First-principles data

[BEEF-vdW] NbTa₂Ru₃ [#65] (remark: doubtful: the cell and its end members may not have kept one structure): ΔE_mix vs. Cmmm NbTa₅ and Cmmm NbRu₅ = -181.6 meV per atom
[SevenNet-l3i5 (machine-learned potential)] NbTaRu₄ [#38] (remark: doubtful: the cell and its end members may not have kept one structure): ΔE_mix vs. Cmmm NbTa₅ and Cmmm NbRu₅ = -167.3 meV per atom